Simulation summary

[TiCl(OH)$_4$]⁻(aq), trigonal bipyramidal, S = 0 | B3LYP-D4/C-PCM with no outer waters | highest vibrational wavenumber in the harmonic approximation 3791 cm^-1
beta-SiC, H$_{\mathrm{i}}$, 3C polytype, charge 0, spin 1/2, about Cs symmetry, nucleus: C with 4 Si at 1.89 Å, 6.11 Å from the atom with the most spin, mean of 3 alike | PBEsol on HSE06 geometries (remark: this charge is never the stable one; the cell is far too small for this state) | carbon-13 contact hyperfine coupling 14.1 MHz | dipolar part of the ¹³C hyperfine interaction, (A∥ − A$_{iso}$)/2 0.02 MHz | local spin population from Voronoi analysis 0.002 electrons
the reaction AlO* → Al* + O* on W(110) | r²SCAN+rVV10//rev-vdW-DF2 (remark: this method puts whole depositions too far uphill) | surface reaction energy ΔE, each adsorbate in its own cell -0.52 eV
one Na atom on free-standing graphene with a single C vacancy under 2% biaxial tensile strain | r²SCAN+rVV10 (remark: this method missed its lab check) | depth of the deepest binding site below the free-atom energy (positive if bound) 2.27 eV | most favorable site energy measured from bulk sodium -1.14 eV
free-standing wz-ZnO(0001) (bulk space group P6_3mc, thickness of 3 cation layers), (2×2) cell, F⁻(ads) on the + face, H⁺(ads) on the − face, 2 of each per 36 Å² | r²SCAN+rVV10 (remark: not checked against measurements) | cation layer 1–2 spacing change vs. bulk (layer 1 at the positive polar face) 0.0 % | cation layer 2–3 spacing change vs. bulk (layer 1 at the positive polar face) 0.3 %
originally adsorbate-free Ge(100) with buckled dimer rows in p(2×2) order, with 12.5 Cl nm⁻² added by adsorption, surface area of 1.28 nm² per cell | rev-vdW-DF2//r²SCAN+rVV10 (remark: a rebuilt layer, which a real surface needn't reach; r2SCAN+rVV10 missed its lab check on level shifts) | ΔV$_{vac}$ relative to the unmodified surface, referenced to the bulk-like potential in the slab interior 1.58 eV
GaAs in #216, hexagonal stacking band of 4 layers on (111), both boundaries taken together | r2SCAN meta-GGA | expansion normal to the fault plane 0.068 angstrom | electron potential energy discontinuity at the fault, positive if higher on the cation-face side -0.002 eV
S adsorbed on clean NiAl(110), coverage 13.0 nm⁻², reaction H2S(g) → S(surface) + H2(g), surface area of 0.92 nm² per cell | rev-vdW-DF2//r²SCAN+rVV10 (remark: r2SCAN+rVV10 missed its lab check; a rebuilt layer, which a real surface needn't reach) | mean reaction energy between zero coverage and this coverage -1.12 eV
molybdenite (MoS$_2$) in #194, Mn$_{\mathrm{i}}$ | r²SCAN+rVV10 with HSE06 band edges (remark: a lower state may be missing; a charge may not be stable) | ZPL for capture of a valence-band hole (initial charge state +1) 1.20 eV | d$_{FC}$ (hole capture, initial charge state +1) 0.04 eV | spectral width of the emission at T = 300 K (h⁺ capture, initial q = +1) 0.11 eV
bare (0001) surface of α-Al$_2$O$_3$, ordered monolayer of the thiol C2H6S (R-SH → RS* + H*, R = ethyl, H* on a surface anion), packing density 2.56 molecules/nm², 1 per supercell | r²SCAN+rVV10 on rev-vdW-DF2 geometries (remark: not checked against measurements) | energy of reaction per attached molecule starting from the unfunctionalised substrate and the gas (negative if downhill) -1.68 eV
Pt(cod) adsorbed on Si-terminated PtSi(011) (axes b < a < c), cod: 1,5-cyclooctadiene | rev-vdW-DF2 | q$_{Bader}$(ads) -0.20 e | work function change upon adsorption at one adsorbate per 1.58 nm² -1.00 eV | maximum harmonic vibrational wavenumber of the adsorbate 3062 cm^-1
low quartz (SiO$_2$), C$_{\mathrm{Si}}$-Cu$_{\mathrm{i}}$, ground-state structure at each charge state q | r2SCAN meta-GGA (remark: not checked against measurements) | Ω$_{rel}$ at q = 0 27.0 Å³
gaseous HN3, name: hydrazoic acid | ωB97M-V//ωB97X-D3(BJ) | N 2p character of the vertically ionized orbital 99 % | r$_{rms}$ (ionized orbital, vertical ionization) 1.4 angstrom
aqueous cleavage of the Si-O bond of Si(OSiH3)2(CH3)-OSiH3 (a cluster model of a low-k organosilicate) by water (helped by F⁻), 3 additional explicit water molecules, 1 M etchant, associative mechanism | PBE0-D3(BJ)/SMD//B3LYP-D4 (remark: this method missed its lab check; the change with temperature is unreliable) | log10 of the reaction rate per bond in 1/s from the Eyring equation at 80 °C with 1 M etchant -4.9
hcp Ru(0001) / 3 atomic planes of O-terminated rutile RuO2(100) / hcp Ru(0001) junction, bottom-to-top order, commensurate at 12:5:12 surface unit cells, ≤3% strain, close-packed directions aligned | r2SCAN meta-GGA (remark: an idealized interface; a layer is distorted or partly rebuilt; a lower structure may exist) | interlayer distance from the RuO$_2$ to the overlying Ru 1.30 angstrom | minimum O-Ru distance at the interface between the RuO$_2$ and the upper Ru 1.94 angstrom | shortest Ru-Ru distance (between the RuO2 and the upper Ru) 2.63 Å
single gas-phase pair of neutral Cr and Tl atoms, most stable electronic state found | scalar-relativistic r²SCAN | splitting between the two lowest-energy electron configurations found (R = 0.3 Å) 0.05 eV | splitting between the two lowest-energy electron configurations found (R = 0.6 Å) 0.24 eV | splitting between the two lowest-energy electron configurations found (R = 0.7 Å) 0.30 eV | splitting between the two lowest-energy electron configurations found (R = 0.8 Å) 0.46 eV | splitting between the two lowest-energy electron configurations found (R = 0.9 Å) 0.47 eV | splitting between the two lowest-energy electron configurations found (R = 1 Å) 0.21 eV